* a single P adatom on bare CoSi2(111), ending in a Si-Co-Si trilayer: r²SCAN+rVV10 d_TS(ad–Co), shortest, lowest-barrier hop 2.21 angstrom, adatom z coordinate at the saddle point of the easiest hop, with the clean surface's topmost atom at z = 0 1.32 angstrom, net Bader charge at the saddle point of the lowest-energy hopping path -0.54 e, adatom local spin magnetic moment, magnitude, by Hirshfeld analysis at the saddle of the minimum-barrier hop 0.00 μ_B